Simulation summary

A neutral N vacancy in GaAlNAs (space group P3m1) (36-atom cell, from the pure elements) was studied in GGA-PBEsol, where its formation energy equals 1.27 eV. A neutral Sn vacancy (next to 4 Ge) in Sn3Ge3Si4 (space group Cm) (30-atom cell, from the pure elements) was studied in GGA-PBEsol (remark: doubtful), where its formation energy equals 1.47 eV. A neutral O vacancy (next to 1 Hf, 1 Ti and 1 V) in HfTi2VO8 (space group Cmmm) (24-atom cell, from the pure elements) was studied in GGA-PBEsol, where its formation energy equals 4.79 eV. Within SCAN, a neutral Hf vacancy (site 3 of 3) in TiHf3NbC5 (space group Cm) (30-atom cell, from the pure elements) (remark: doubtful: it includes the strain energy of another functional's geometry) is found to have a formation energy of 9.30 eV.